We ran scalar-relativistic ωB97M-V on a single gas-phase pair of neutral Ne and Hg atoms (lowest state found, E(AB) − E(A) − E(B)) (remark: not checked against measurements) and found that its interatomic potential at 0.25 Å is 7691.9 eV, its interatomic potential at 0.3 Å is 4936.0 eV, its interatomic potential at 0.35 Å is 3324.9 eV, its interatomic potential at 0.4 Å is 2330.8 eV, its interatomic potential at 0.45 Å is 1676.6 eV and its interatomic potential at 0.5 Å is 1225.7 eV.

When an intact O<sub>2</sub> molecule in the interstitial space of amorphous In–Ga–Zn oxide (In/Ga/Zn = 3/1/1) (void-adjacent site where it sits as triplet O<sub>2</sub> in charge state 0, one O not bonded to any metal, the other bonded to In at 2.61 Å) is calculated with HSE06 (relaxed in HSE06) (remark: a learned potential made the glass; not checked against measurements, and a related check on crystals missed; one site in one model), the defect correlation energy U_eff is 0.51 eV.

We ran RPBE on sulfur at the Σ9 (114)[1-10] symmetric tilt grain boundary in fcc rhodium (1 solute atom per 1.23 nm²) (remark: the same calculation in r2SCAN missed its lab check) and found that its minimum segregation energy over all sites, relative to a substitutional site in bulk Rh (negative if bound) is -0.87 eV.

When the reaction Sn-O-H* + HfCl4 → Sn-O-HfCl3* + HCl (next cycle's ligand exchange; following O-H* + SnCl4 → O-SnCl3* + HCl and then O-SnCl3* + H2O → O-SnCl2(OH)* + HCl and then O-SnCl2(OH)* + H2O → O-SnCl(OH)2* + HCl and then O-SnCl(OH)2* + H2O → O-Sn(OH)3* + HCl; the grafted Sn is bonded to one O and one OH of the surface) on α-cristobalite SiO<sub>2</sub>(101) with single silanols (one OH per surface Si) at 4.9 per nm² (1.63 nm² supercell) is calculated with transition-state theory on RPBE//r2SCAN+rVV10 (remark: r2SCAN+rVV10 missed its lab check on barriers; a lower path may exist; the products lie above the transition state), the base-10 logarithm of the rate constant (s⁻¹) at 100 °C, with the adsorbed state as the initial state is 0.7, the base-10 logarithm of the rate constant (s⁻¹) at 200 °C, with the adsorbed state as the initial state is 3.4, the base-10 logarithm of the rate constant (s⁻¹) at 300 °C, with the adsorbed state as the initial state is 5.2 and the base-10 logarithm of the rate constant (s⁻¹) at 400 °C, with the adsorbed state as the initial state is 6.5.